Calculated properties

We ran GGA-PBE on a neutral oxygen vacancy defect (v_O) in cassiterite (tin dioxide) (24-atom supercell) and found that its mean outward shift of the defect site's first shell of neighbours is -0.045 Å and its largest shift of a host atom is 0.076 Å.